{"formula": "N2H4 on Cp-precovered Ru(0001) (1.3 Cp/nm²)", "case": "1.59 nm² cell", "xc": "rev-vdW-DF2", "remark": "this method missed its lab check on clean surfaces", "adsorption energy (negative if bound) [eV]": -1.44}